formula & symmetry & case & theory & remark & result \\
\hline
MgTiZnGa & Pmmm & - & PBEsol & without LO-TO splitting & highest optical phonon frequency at Γ 324 cm⁻¹ \\
MoGeO4 & I41md & - & SCAN+rVV10 & - & magnetic moment 0.33 μB per atom \\
C4H10 & P21/c & at 2 GPa & HSE06+D3 & - & calculated minimum direct band gap 8.939 eV \\
NiPdIn2 & Pmm2 & - & r2SCAN & - & electronic density of states near the Fermi level (within about 0.4 eV) 0.393 states/eV per atom; relative energy E_rel (reference: Pmmm ordering) 2.620 meV atom⁻¹ \\
SrSnHf2O6 & P4/mmm & - & SevenNet-0 (machine-learned potential) & - & K0 171 GPa \\
Sn6Si3C & I-4m2 & at 1 GPa & r2SCAN & - & a-axis length 4.105 Å; lattice parameter c 30.53 Å; density 5.220 g/cm3; mean NN distance 2.484 Å; shortest bond length from Si to its first coordination sphere 2.414 Å; distance from silicon to the furthest atom in its first coordination sphere 2.569 Å \\
TiAu4 & I4/m & +3% uniaxial strain along [110] & HSE06 & - & calculated electronic band gap 0.00 eV \\
C3H5P3O8 & Cmc21 & - & mTASK & - & conduction-band effective mass 3.20 m_0 \\
NbTiMoS6 & P3m1 & +2% biaxial strain in the (0001) plane & r²SCAN+D3(BJ) & - & a-axis length 3.342 Å; lattice parameter c 17.94 Å; density 4.108 g/cm3; mean NN distance 2.451 Å; shortest bond length from Ti to its first coordination sphere 2.438 Å; distance from titanium to the furthest atom in its first coordination sphere 2.438 Å \\
Bi2AlS4I & C2/m & -1% biaxial strain in the (001) plane & PBEsol & - & optical absorption threshold at 10 per micron 2.264 eV; reflectivity R(λ = 589 nm) 38.10 %; refractive index at 589 nm 4.209; absorption index k at 589 nm 0.260; refractive index at 193 nm 1.628; absorption index k at 193 nm 1.407 \\
Sn5Pb3Si2 & Imm2 & -4.5% biaxial strain in the (010) plane & r2SCAN & - & volume per atom 32.1 Å^3/atom \\
Be2Mg3Se2Te3 & R3m & +2% biaxial strain in the (0001) plane & r2SCAN & - & mh* (harmonic average over directions) 0.511 m_0; total energy per atom referenced to zero strain 5.616 meV atom⁻¹; mean biaxial stress (tension positive) 1.662 GPa \\
B5P3As2 & C2 & - & GFN1-xTB (tight binding) & - & minimum optical phonon frequency ω_min at the Γ point (imaginary modes negative) 213.4 cm⁻¹ \\
InGaB2N4 & I-42m & - & r2SCAN & - & mh* (harmonic average over directions) 0.484 m_0; isotropic shear modulus μ (Hill approximation) 142.7 GPa; polycrystalline Young's modulus (Hill) 358.1 GPa; elastic constant C11 364.1 GPa; elastic constant C12 168.3 GPa \\
CsKUBr6 & F-43m & - & r2SCAN & - & magnetic moment 0.22 μB per atom \\
PbCdSTe & R3m & +1.5% biaxial strain in the (0001) plane & PBEsol & doubtful: the gap is so narrow that the bands may be crossed or inverted & calculated minimum direct band gap 0.497 eV \\